amorphous Al$_{2}$O$_{3}$ surface with OH at an areal density of 7.2 nm⁻², surface O atom (bonded to H and Al, and to Al of the adsorbate; 0.2 Å below the adsorbate-free surface's top heavy atom) beside reacted AlMe3 (split into C2H6Al (on O) and CH3 (on Al)), coverage 0.90 per nm²; r2SCAN ΔSCF on r2SCAN+rVV10 geometries (remark: its lab check passed, but had no case like this; one small patch, and a learned potential made the glass; the surface is metastable, as it has a lower form; other products may be lower); O 1s XPS binding energy referred to the vacuum level of the surface before adsorption and calibrated to a single measured peak: 537.93 eV; O 1s core-level shift with respect to the substrate line: 1.90 eV; initial-state O 1s chemical shift referenced to the substrate signal: 0.93 eV; final-state component of the O 1s CLS (referenced to the substrate line): 0.97 eV
α-cristobalite SiO$_{2}$(101) surface with 4.9 single silanol groups per nm², surface O atom (bonded to Si, and to Hf of the adsorbate; 0.3 Å below the adsorbate-free surface's top heavy atom) beside the adsorbed product of the step O-HfCl3* + NH3 → O-HfCl2(NH2)* + HCl (earlier: HfCl4 binds at O-H and loses Cl as HCl), coverage 0.61 per nm²; r2SCAN ΔSCF on r2SCAN+rVV10 geometries (remark: its lab check passed, but had no case like this; the product may have lower forms); O 1s XPS binding energy referred to the vacuum level of the surface before adsorption and calibrated to a single measured peak: 537.17 eV; O 1s core-level shift with respect to the substrate line: -0.80 eV; initial-state O 1s chemical shift referenced to the substrate signal: -0.19 eV; final-state component of the O 1s CLS (referenced to the substrate line): -0.61 eV
hydroxylated m-HfO$_{2}$(-111) slab with 2.3 singly coordinated and 2.3 bridge-bonded OH groups per nm² of surface, surface O atom (bonded to H and Hf, and to Hf of the adsorbate; level with the adsorbate-free surface's top heavy atom) beside intact adsorbed Hf(NMe2)4, coverage 0.76 per nm²; r2SCAN ΔSCF on r2SCAN+rVV10 geometries (remark: its lab check passed, but had no case like this; at best metastable, as a reacted form is lower); O 1s XPS binding energy referred to the vacuum level of the surface before adsorption and calibrated to a single measured peak: 536.94 eV; O 1s core-level shift with respect to the substrate line: 1.74 eV; initial-state O 1s chemical shift referenced to the substrate signal: 0.83 eV; final-state component of the O 1s CLS (referenced to the substrate line): 0.91 eV
clean Mo(110), O atom (bonded to C, and to 3 Mo of the surface) of intact adsorbed tBuCOOH, coverage 0.89 per nm²; r2SCAN ΔSCF on r2SCAN+rVV10 geometries (remark: its lab check passed, but had no case like this); O 1s core-level binding energy relative to E$_{F}$ (calibrated against one experimental peak): 531.80 eV
0.25 ML O(fcc)/Ir(111)-(2×2), O atom (bonded to H and C, and to Ir of the surface; donating an H bond to O) of intact adsorbed EtOH, coverage 0.98 per nm²; RPBE ΔSCF on r2SCAN+rVV10 geometries; O 1s core-level binding energy relative to E$_{F}$ (calibrated against one experimental peak): 532.72 eV
amorphous InGaZnO$_{4}$ surface with OH at an areal density of 6.9 nm⁻², surface O atom (bonded to Ga, and to Mo of the adsorbate; 0.3 Å above the adsorbate-free surface's top heavy atom) beside the adsorbed product of the step O-MoO2Cl* + H2O → O-MoO2(OH)* + HCl (earlier: MoO2Cl2 binds at O-H and loses Cl as HCl), coverage 0.86 per nm²; r2SCAN ΔSCF on r2SCAN+rVV10 geometries (remark: its lab check passed, but had no case like this; one small patch, and a learned potential made the glass; the surface is metastable, as it has a lower form; the product may have lower forms); O 1s XPS binding energy referred to the vacuum level of the surface before adsorption and calibrated to a single measured peak: 536.50 eV; O 1s core-level shift with respect to the substrate line: 1.95 eV; initial-state O 1s chemical shift referenced to the substrate signal: 1.51 eV; final-state component of the O 1s CLS (referenced to the substrate line): 0.44 eV
hydroxylated anatase TiO$_{2}$(001) at a terminal OH coverage of 4.7 nm⁻², surface O atom (bonded to Ti, and to Ti of the adsorbate; accepting an H bond from O; level with the adsorbate-free surface's top heavy atom) beside the adsorbed product of the step O-H* + Ti(NMe2)4 → O-Ti(NMe2)3* + HNMe2, coverage 0.78 per nm²; HSE06 ΔSCF on r2SCAN+rVV10 geometries (remark: its lab check passed, but had no case like this; the real surface's full reconstruction is left out; the product may have lower forms); O 1s XPS binding energy referred to the vacuum level of the surface before adsorption and calibrated to a single measured peak: 535.64 eV; O 1s core-level shift with respect to the substrate line: -0.11 eV
gaseous tris(tert-butoxy)(hydroxy)silane (Si(OH)(OtBu)3), O atom (bonded to H and Si), isolated molecule; RPBE ΔSCF on r2SCAN+rVV10 geometries; O 1s CEBE (vs. vacuum, calibrated to one measured line): 537.94 eV; O 1s binding energy shift relative to O bonded to 2 H in gas-phase H$_{2}$O: -1.96 eV
Ti$_{3}$AlC(001)/monoclinic HfO$_{2}$(001)/Ti$_{3}$AlC(001), O atom (bonded to 3 Hf at 2.04 to 2.24 Å; 4.7 Å into the monoclinic HfO2(001) from the electrode's outer plane) in a stack; LAK ΔSCF on r2SCAN geometries (remark: atoms' shifts narrowly missed their lab check; one small model of the interface; the stack's own moments are left out; the oxide's binding energies are probably too high); O 1s core-level binding energy referenced to E$_{F}$ and calibrated against one experimental peak: 531.59 eV
silicon (100) surface in the 2×1 reconstruction with one hydrogen atom bonded to each dimer atom, O atom (in C3H6O2; bonded to H and C) of reacted EtCOOH (inserted into a surface Si-Si bond), coverage 0.85 per nm²; PBEsol ΔSCF on r2SCAN+rVV10 geometries (remark: other products may be lower); O 1s XPS binding energy referred to the vacuum level of the surface before adsorption and calibrated to a single measured peak: 537.54 eV
sandwich of non-crystalline HfO$_{2}$ between TiN(001) slabs (oxygen content raised by 5.2 atoms per nm²), O atom (bonded to 1 Si at 1.66 Å and 2 Hf at 2.09 to 2.17 Å; bonded to the added Si; 3.9 Å into the amorphous HfO2 from the electrode's outer plane) at Si on Hf's site (3.1 Å into the amorphous HfO2 from the electrode's outer plane) in a stack; r2SCAN ΔSCF (remark: atoms' shifts narrowly missed their lab check; one small model of the interface; the stack has a lower, rebuilt form; the oxide's binding energies are probably too high); O 1s core-level binding energy referenced to E$_{F}$ and calibrated against one experimental peak: 530.37 eV
amorphous SiO2 between Pt(111) electrodes, O atom (bonded to 1 Si at 1.59 Å and 1 Pt at 2.00 Å with an angle of 132°; 1.8 Å into the amorphous SiO2 from the electrode's outer plane) in a stack; LAK ΔSCF on r2SCAN geometries (remark: atoms' shifts narrowly missed their lab check; one small model of the interface; the stack has a lower, rebuilt form; the oxide's binding energies are probably too high); O 1s core-level binding energy referenced to E$_{F}$ and calibrated against one experimental peak: 529.43 eV